Computed values

Formula  Case  Functional  Remark  Result
amorphous InGaZnO4 (cooled at 3 K/ps)  O atom (bonded to 1 In, 1 Ga and 1 Zn; 2.50 Å from the defect) at interstitial H (charge -1; as a hydroxyl; nearest metals Ga at 2.4 Å, In at 2.6 Å, Ga at 2.7 Å, Ga at 2.9 Å and Zn at 3.1 Å)  r2SCAN  such values missed their lab check; a learned potential made the glass; metals trap two of the electrons, and in HSE06 such forms are almost never as stable as charge +1  quadrupole coupling C_Q of ¹⁷O -5.09 MHz; field-gradient asymmetry η 0.87
non-crystalline In–Ga–Zn oxide with [In]:[Ga]:[Zn] = 2:2:1  O atom (bonded to 1 In, 1 Ga and 2 Zn at 1.89 to 2.24 Å), undefected host, quenched structure no. 3  r2SCAN with semicore states  such values missed their lab check; a learned potential made the glass  quadrupole coupling C_Q of ¹⁷O -2.63 MHz
amorphous In-Ga mixed oxide with a molar In-to-Ga ratio of 1:5  O atom (bonded to 1 In and 2 Ga; 2.70 Å from the defect) at interstitial H (charge -1; as a hydroxyl; nearest metals Ga at 2.5 Å, In at 2.6 Å, Ga at 2.7 Å, Ga at 3.0 Å and Ga at 3.1 Å)  HSE06 on r2SCAN geometries  such values missed their lab check; a learned potential made the glass; metals trap two of the electrons, and in HSE06 such forms are almost never as stable as charge +1  quadrupole coupling C_Q of ¹⁷O 4.83 MHz
amorphous In-Ga mixed oxide with a molar In-to-Ga ratio of 1:1  O atom (bonded to 2 In and 2 Ga; 3.37 Å from the defect) at an O vacancy holding one H (charge +1; as H on metal; the missing O was bonded to 3 In and 1 Ga; nearest metals Ga at 1.9 Å, In at 2.2 Å, In at 2.5 Å, In at 2.8 Å and In at 3.2 Å)  LAK on r2SCAN geometries  such values missed their lab check; a learned potential made the glass  quadrupole coupling C_Q of ¹⁷O 2.10 MHz
non-crystalline In–Ga–Zn oxide with [In]:[Ga]:[Zn] = 4:2:3  O atom (bonded to 2 In, 1 Ga and 1 Zn; 3.77 Å from the defect) at interstitial H (charge +1; as a hydroxyl; nearest metals Zn at 2.4 Å, Zn at 2.5 Å, Ga at 2.6 Å, In at 2.7 Å and In at 2.8 Å)  HSE06 on r2SCAN geometries  such values missed their lab check; a learned potential made the glass  quadrupole coupling C_Q of ¹⁷O -3.25 MHz
amorphous In-Ga-Zn oxide (In:Ga:Zn = 10:1:1)  O atom (bonded to 4 In; 3.28 Å from the defect) at an O vacancy holding one H (charge -1; as H on metal; the missing O was bonded to 3 In; nearest metals In at 2.1 Å, In at 2.2 Å, In at 2.4 Å, Ga at 2.9 Å and In at 3.5 Å)  HSE06 on r2SCAN geometries  such values missed their lab check; a learned potential made the glass; it may ionize in a larger cell; metals trap two of the electrons, and in HSE06 such forms are almost never as stable as charge +1; includes a lasting rearrangement of the glass  quadrupole coupling C_Q of ¹⁷O 3.17 MHz
amorphous In-Ga-Zn oxide (In:Ga:Zn = 3:1:2)  O atom (bonded to 2 In, 1 Ga and 1 Zn; 3.18 Å from the defect) at an O vacancy holding one H (charge -1; as H on metal; the missing O was bonded to 4 In; nearest metals In at 1.9 Å, In at 2.0 Å, In at 2.3 Å, In at 2.3 Å and Ga at 3.5 Å)  HSE06 on r2SCAN geometries  such values missed their lab check; a learned potential made the glass; metals trap two of the electrons, and in HSE06 such forms are almost never as stable as charge +1  quadrupole coupling C_Q of ¹⁷O -2.79 MHz
non-crystalline In–Ga–Zn oxide with [In]:[Ga]:[Zn] = 2:3:1  O atom (of a hydroxyl; neighbours Ga at 2.01 Å (which has 5 O), Ga at 2.10 Å (5 O), Ga at 2.17 Å (5 O); H at 0.969 Å; 0.97 Å from the defect) at an O vacancy holding two H (charge +2; as one H on metal and a hydroxyl; the missing O was bonded to 1 In and 2 Ga; nearest metals Ga at 2.0 Å, In at 2.0 Å, Ga at 2.5 Å, Zn at 3.5 Å and Ga at 3.5 Å)  HSE06 on r2SCAN geometries  such values missed their lab check; a learned potential made the glass  quadrupole coupling C_Q of ¹⁷O -5.94 MHz; field-gradient asymmetry η 0.46
non-crystalline In–Ga–Zn oxide with [In]:[Ga]:[Zn] = 3:1:1  O atom (bonded to 2 In and 1 Zn at 1.99 to 2.09 Å), undefected host, quenched structure no. 2  r2SCAN with semicore states  such values missed their lab check; a learned potential made the glass; the sign means little, as η is near 1  quadrupole coupling C_Q of ¹⁷O 2.59 MHz
non-crystalline In–Ga–Zn oxide with [In]:[Ga]:[Zn] = 5:1:3  O atom (bonded to 2 Ga and 1 Zn; 2.53 Å from the defect) at interstitial H (charge -1; as a hydroxyl; nearest metals Ga at 2.4 Å, Ga at 2.5 Å, In at 2.6 Å, Zn at 3.0 Å and In at 3.1 Å)  HSE06 on r2SCAN geometries  such values missed their lab check; a learned potential made the glass; it may ionize in a larger cell; metals trap two of the electrons, and in HSE06 such forms are almost never as stable as charge +1; includes a lasting rearrangement of the glass  quadrupole coupling C_Q of ¹⁷O 4.06 MHz
amorphous In-Ga mixed oxide with a molar In-to-Ga ratio of 3:1  O atom (bonded to 4 In; 3.68 Å from the defect) at an O vacancy (charge +2; the missing O was bonded to 3 In; nearest metals In at 2.2 Å, In at 2.3 Å, In at 2.3 Å, In at 3.6 Å and In at 3.6 Å)  r2SCAN  such values missed their lab check; a learned potential made the glass; the sign means little, as η is near 1  quadrupole coupling C_Q of ¹⁷O -3.61 MHz; field-gradient asymmetry η 0.92
amorphous-phase Ga2O3  O atom (bonded to 3 Ga at 1.86 to 2.00 Å), undefected host, quenched structure no. 4  r2SCAN with semicore states  such values missed their lab check; a learned potential made the glass  quadrupole coupling C_Q of ¹⁷O 5.20 MHz
non-crystalline In–Ga–Zn oxide with [In]:[Ga]:[Zn] = 2:1:1  O atom (neighbours Zn at 1.96 Å (which has 4 O), Zn at 1.98 Å (4 O), In at 2.25 Å (5 O), In at 2.29 Å (6 O); 2.46 Å from the defect) at interstitial H (charge -1; as H on metal; nearest metals Zn at 1.6 Å, In at 2.1 Å, Ga at 2.7 Å, Zn at 2.8 Å and In at 3.2 Å)  LAK on r2SCAN geometries  such values missed their lab check; a learned potential made the glass; usually not the lowest form at this charge  quadrupole coupling C_Q of ¹⁷O 4.48 MHz; field-gradient asymmetry η 0.80
non-crystalline In–Ga–Zn oxide with [In]:[Ga]:[Zn] = 5:1:6  O atom (bonded to 1 In, 1 Ga and 2 Zn; 3.54 Å from the defect) at an O vacancy holding one H (charge -1; as H on metal; the missing O was bonded to 2 In and 2 Zn; nearest metals Zn at 1.9 Å, In at 2.1 Å, In at 2.1 Å, Zn at 2.5 Å and In at 3.2 Å)  r2SCAN  such values missed their lab check; a learned potential made the glass; it may ionize in a larger cell; metals trap two of the electrons, and in HSE06 such forms are almost never as stable as charge +1  quadrupole coupling C_Q of ¹⁷O 2.46 MHz; field-gradient asymmetry η 0.78
amorphous In-Ga-Zn oxide (In:Ga:Zn = 1:3:2)  O atom (bonded to 2 Ga and 1 Zn at 1.85 to 1.93 Å), defect-free, quenched sample 5  HSE06 on r2SCAN geometries  such values missed their lab check; a learned potential made the glass  quadrupole coupling C_Q of ¹⁷O 6.13 MHz
amorphous In-Zn oxide (In:Zn = 1:5)  O atom (bonded to 1 In and 3 Zn; 2.47 Å from the defect) at interstitial H (charge +1; as a hydroxyl; nearest metals Zn at 2.4 Å, Zn at 2.5 Å, Zn at 2.5 Å, Zn at 2.6 Å and Zn at 2.7 Å)  r2SCAN  such values missed their lab check; a learned potential made the glass; includes a lasting rearrangement of the glass  quadrupole coupling C_Q of ¹⁷O 1.41 MHz; field-gradient asymmetry η 0.70